Benchmark for rock-salt EuSe (Fm-3m)

Electronic dielectric constant. Calculations give 6.03 with HSE, 6.74 with HSEsol, 5.87 with PBE0 and 6.77 with HSE06+D3. In the lab it is 5.35 (cubic), 5.3 (cubic) and 5.

Debye temperature. Calculations give 247 K with r2SCAN+rVV10. In the lab it is 176 K (cubic) and 232 K (NaCl type, from elastic constants).

C44. Calculations give 24.9 GPa with LDA, 21.8 GPa with RPBE, 22.5 GPa with GGA-PBE, 23 GPa with HSE, 24.3 GPa with r²SCAN, 22 GPa with revPBE, 22.7 GPa with BLYP, 22.5 GPa with PBE+D3, 22.5 GPa with optB86b-vdW, 23.1 GPa with PBE0, 23.6 GPa with GGA-PBEsol, 22.9 GPa with HSE06+D3, 22.6 GPa with vdW-DF-cx and 23.4 GPa with B3LYP. Experiment gives 22.8 GPa (NaCl type, single crystal).

Density. Calculations give 6.4 g/cm³ with HSE, 6.68 g/cm³ with r²SCAN, 6.83 g/cm³ with r2SCAN+rVV10 and 6.73 g/cm³ with GGA-PBE. Experiment gives 6.45 g/cm³ (halite), 6.455 g/cm³ (cubic) and 6.44 g/cm³ (rock salt).

Static dielectric constant. Calculations give 12.7 with HSE06+D3, 13 with HSE, 12.8 with PBE0 and 13.2 with HSEsol. Experiment gives 9.4 and 9.5 (cubic).

Net moment. Calculations give 3.5 μB/atom with vdW-DF2, 3.5 μB/atom with RPBE, 3.475 μB/atom with GGA-PBEsol, 3.46 μB/atom with LDA, 3.5 μB/atom with HSE, 3.5 μB/atom with r²SCAN, 3.5 μB/atom with PBE0, 3.5 μB/atom with BEEF-vdW, 3.5 μB/atom with r2SCAN+D4, 3.5 μB/atom with revPBE, 3.485 μB/atom with rVV10, 3.48 μB/atom with AM05, 3.48 μB/atom with vdW-DF-cx and 3.495 μB/atom with GGA-PBE. Experiment gives 3.35 μB (saturation moment per atom, NaCl type, 0 K, ferromagnetic state in applied field) and 3.5 μB (saturation moment per atom).